Formula, Symmetry, Method, Total magnetic moment per atom [Bohr magnetons per atom]
CaAl2Te4, C2/c, r²SCAN+rVV10, 0.00
Li6MoN4, No. 137, HSE06, 0.00